First-principles data

| crystal | space group | system | method | result | experimental value |
|---|---|---|---|---|---|
| CaLaC$_4$ | P4/mmm | - | DFT (r2SCAN) | formation energy -0.20 eV/atom | - |
| TiW$_2$Tc | F-43m | spin-orbit: if heavy | the bands' velocities (r²SCAN, with PBEsol's spin-orbit correction) | plasma energy in r2SCAN, with any correction for spin-orbit coupling 5.92 eV | - |
| alpha-arsenic(III) telluride | C2/m | - | r²SCAN+rVV10 | calculated band gap 0.53 eV | band gap = 1.0 eV (monoclinic, 0 K) |
| Cs$_7$Cu$_7$O$_{12}$(O$_2$)$_2$ | C2/m | (001) facet | r²SCAN+U | surface energy 0.17 J/m2 | - |
| molybdic oxide (MoO$_3$) | Pna2$_1$ | - | r²SCAN+U | magnetic moment 0.00 μB/atom | - |
| Al1 Bi2 Rh3 | No. 193 | spin-orbit: if heavy | the Boltzmann equation for a metal (r²SCAN, scaled by Ziman's formula, with PBEsol's spin-orbit correction) | phonon-limited resistivity at 77 K by Ziman's formula in r2SCAN, with any correction for spin-orbit coupling 7.00 μΩ cm | - |
| NbSiB | Pmmm | - | DFT (r2SCAN) | density 6.20 g/cm³; energy above competing phases 26 meV/atom; states at Fermi level 0.16 per eV per atom | - |
| CaHg(O$_2$)$_2$ | P2$_1$/c | - | r²SCAN with independent particles and G0W0's gap, at long wavelengths | long-wave birefringence by independent particles 0.034; long-wave refractive index by independent particles 2.00 | - |
| Be$_3$SiAs$_2$Po$_2$ | P-4m2 | temperature: 300 | r²SCAN+rVV10 | lattice thermal conductivity in its best direction at 300 K by the Boltzmann equation in r2SCAN 55.34 W/(m K); mean lattice thermal conductivity with one isotope of each element at 300 K by the Boltzmann equation in r2SCAN 44.05 W/(m K); share of the heat-carrying phonons' scattering that is by four-phonon collisions at 300 K by the Boltzmann equation in r2SCAN 12.0 %; free path beyond which half of the heat is carried at 300 K by the Boltzmann equation in r2SCAN 174.4 nm; lattice thermal conductivity along a at 300 K by the Boltzmann equation in r2SCAN 55.34 W/(m K); lattice thermal conductivity along b at 300 K by the Boltzmann equation in r2SCAN 55.34 W/(m K) | - |
| TaWNi2B2 | P21/m | - | DFT (r2SCAN) | density 13.26 g/cm³; energy above competing phases 14 meV/atom; cohesive energy 6.79 eV/atom; states at Fermi level 0.50 per eV per atom | - |
| Ga$_5$Al$_7$O$_{16}$ | R3m | temperature: 300 | hybrid DFT (HSE06) | share of the heat-carrying phonons' scattering that is by four-phonon collisions at 300 K by the Boltzmann equation in HSE06 7.5 %; free path beyond which half of the heat is carried at 300 K by the Boltzmann equation in HSE06 21.7 nm | - |
| GeSiC$_2$ | Pmc2$_1$ | - | DFT (r2SCAN) | magnetic moment 0.00 μB/atom | - |
| GaAl2N3 | P63mc | temperature: 300 | Boltzmann equation in r²SCAN | mean lattice thermal conductivity in r2SCAN at 300 K 160.7 W/(m K); lattice thermal conductivity in its worst direction at 300 K by the Boltzmann equation in r2SCAN 96.59 W/(m K); ratio of the best direction's lattice thermal conductivity to the worst's at 300 K by the Boltzmann equation in r2SCAN 2.00; mean width of the phonons, as a share of their frequency, at 300 K by the Boltzmann equation in r2SCAN 0.23 %; share of the lattice thermal conductivity that is tunnelling between modes at 300 K by the Boltzmann equation in r2SCAN 0.05 % | - |
| Pd4CuH2 | Immm | - | DFT (r2SCAN) | shear modulus 38 GPa; Young's modulus 106 GPa | - |
| MgRu2O6 | P42/mnm | - | DFT (r2SCAN) | density 5.60 g/cm³; energy above competing phases -67 meV/atom; cohesive energy 5.01 eV/atom | - |
| MgWO4 | P-1 | - | DFT (r2SCAN) | density 4.52 g/cm³; energy above competing phases 64 meV/atom; cohesive energy 6.10 eV/atom | MgWO4 (P2/c): density = 6.89 g/cm³ |
| CaNb$_2$O$_4$ | Pbcm | - | hybrid DFT (HSE06) | calculated least direct gap 2.40 eV; calculated band gap with spin-orbit coupling 2.14 eV; density 5.52 g/cm³; energy above competing phases 18 meV/atom | - |
| TcCr3B8(100) slab | Pm, monoclinic | treated as non-magnetic | DFT (PBEsol) | surface energy 3.05 J/m2 | - |
| MgTlAlGeAs$_4$ | I-4 | - | r²SCAN+rVV10 | magnetic moment 0.00 μB/atom | - |
| nitryl fluoride (NO$_2$F) | Cmcm | - | hybrid DFT (HSE06) | calculated band gap 6.45 eV | - |
| ruthenium oxide (RuO$_2$) | I4/m | - | r²SCAN+rVV10 | highest plasma frequency 1.68 eV; ratio of the highest to the middle plasma frequency 2.2 | - |
| LuPt2Ga2 | P-3m1 | - | DFT (r2SCAN) | magnetic moment 0.00 μB/atom | - |
| Sr$_2$Bi$_2$O$_5$ | P2$_1$/m | - | hybrid DFT (HSE06) | lattice thermal conductivity in its best direction at 300 K by the Boltzmann equation in HSE06 3.00 W/(m K) | - |
| ZnGaAl$_2$ | P4/mmm | (311) facet | r²SCAN+rVV10 | surface energy 0.98 J/m2 | - |
| SmNiC$_2$ | Amm2 | (100) facet, spin-restricted | DFT (r2SCAN) | surface energy 1.87 J/m2 | - |
| Cu21OTe16 | Pm | - | DFT (r2SCAN) | formation energy -0.09 eV/atom | - |
| CuSe2 | Pa-3 | - | DFT (r2SCAN) | formation energy -0.13 eV/atom | CuSe2 (phase not stated): formation enthalpy = -41.2 kJ/mol (298 K) |
| AlSiCN | R3m | temperature: 300, grain: 20 | Boltzmann equation in r²SCAN | mean lattice thermal conductivity at 300 K by the Boltzmann equation in r2SCAN 258.96 W/(m K); lattice thermal conductivity in its worst direction at 300 K by the Boltzmann equation in r2SCAN 220.38 W/(m K); ratio of the best direction's lattice thermal conductivity to the worst's at 300 K by the Boltzmann equation in r2SCAN 1.26; mean width of the phonons, as a share of their frequency, at 300 K by the Boltzmann equation in r2SCAN 0.16 %; share of the lattice thermal conductivity that is tunnelling between modes at 300 K by the Boltzmann equation in r2SCAN 0.21 %; mean lattice thermal conductivity in r2SCAN at 300 K in grains of 20 nm 32.2 W/(m K) | - |
| CdAl$_2$Te$_4$ | Pmm2 | (010) facet | r²SCAN+rVV10 | surface energy 0.44 J/m2 | - |
| Ca3V2O8 | C2/m | - | G₀W₀@r²SCAN, with spin-orbit coupling where it matters, averaged at 300 K, over all directions | mean electron mass by G0W0 2.11 mₑ | - |
| ScInO3 | R-3 | - | G₀W₀@r²SCAN, with spin-orbit coupling where it matters, at 300 K | density-of-states mass of the holes by G0W0 10.25 mₑ | - |
| CsGaP | Immm | - | DFT (r2SCAN) | density 3.91 g/cm³; cohesive energy 2.79 eV/atom; states at Fermi level 0.276 per eV per atom | - |